{"formula": "BiHg2BeF7", "sg": "Pc, no. 7", "xc": "HSE", "calculated energy band gap [eV]": 4.76}
{"formula": "Os2AlSi", "sg": "Pmma", "xc": "time-dependent r2SCAN", "energy loss at the strongest EEL peak by time-dependent density functional theory [eV]": 25.1}
{"formula": "AgBiHgI6", "sg": "P312, no. 149", "xc": "r2SCAN+rVV10", "crystal density [g/cm³]": 6.34, "energy relative to the most stable decomposition products [meV atom⁻¹]": 14, "cohesive energy Ec [eV atom⁻¹]": 2.07}
{"formula": "LiAl(CN2)2", "sg": "Pbcn, no. 60", "xc": "r²SCAN", "crystal density [g/cm³]": 2.40, "energy relative to the most stable decomposition products [meV atom⁻¹]": -5, "cohesive energy Ec [eV atom⁻¹]": 5.60}
{"formula": "Mg9NiCu8Sn9", "sg": "I-4m2, no. 119", "case": "without spin polarization", "xc": "r²SCAN", "enthalpy of formation [eV atom⁻¹]": -0.20}
{"formula": "Li2MgSb", "sg": "F-43m", "xc": "r²SCAN", "remark": "the magnetic order is undecided", "maximum atomic magnetic moment μ_max [μB]": 0.17, "μ_0M_s [T]": 0.10, "Fermi-level spin polarization magnitude [%]": 28}
{"formula": "CsHgCl3", "sg": "P3_221, no. 154", "xc": "an optimally tuned hybrid (PBE-based, with a spin-orbit correction)", "calculated optimally tuned hybrid-functional separation between the lowest direct gap and the fundamental gap [eV]": 0.48}
{"formula": "SrCaPt", "sg": "Pnma, no. 62", "case": "wavelength: 633, thickness: 10", "xc": "GGA-PBEsol", "CIE b*": 28, "chroma C*": 28, "α_sol (flat surface) [%]": 44, "daylight transmittance at a film thickness of 10 nm [%]": 44, "width of the hyperbolic energy window [eV]": 0.00, "reflectance difference between polarizations at 633 nm [points]": 5}
{"formula": "beta-Li3PO4", "xc": "r2SCAN, for one domain at 0 K", "magnitude of the longitudinal piezoelectric coefficient d33 along c [pC/N]": 6.1}
{"formula": "alpha-GeSe", "sg": "Pnma, no. 62", "xc": "r2SCAN+D4", "magnetic moment per atom [μ_B/atom]": 0.00}
{"formula": "Heusler Rh2CuSn", "xc": "r²SCAN", "crystal density [g/cm³]": 11.05, "energy relative to the most stable decomposition products [meV atom⁻¹]": -87, "cohesive energy Ec [eV atom⁻¹]": 4.85, "density of states at the Fermi level [per eV per atom]": 0.39}
{"formula": "AuTe2Cl", "sg": "Cmcm", "xc": "r2SCAN+rVV10", "energy relative to the most stable decomposition products [meV atom⁻¹]": -48, "density of states at the Fermi level [per eV per atom]": 0.06}
{"formula": "TlCu2S2", "sg": "I4/mmm, no. 139", "xc": "r²SCAN", "enthalpy of formation [eV atom⁻¹]": -0.35}
{"formula": "Na2GeS3", "sg": "Cmc2_1, no. 36", "xc": "PBEsol, for one domain at 0 K", "magnitude of the longitudinal piezoelectric coefficient d33 along c [pC/N]": 11.1}
{"formula": "MgIn2Si2O8", "sg": "P21/c", "xc": "r²SCAN", "remark": "or more", "largest principal effective mass of holes [m0]": 50}
{"formula": "NaTaWS4", "sg": "Pmma, no. 51", "xc": "r²SCAN", "enthalpy of formation [eV atom⁻¹]": -1.21}